Computed values

Hf4C3O (R-3m)
functional: r2SCAN, with independent particles
film extinction coefficient at 365 nm: 1.42
Re(ñ) of the film at 365 nm: 3.03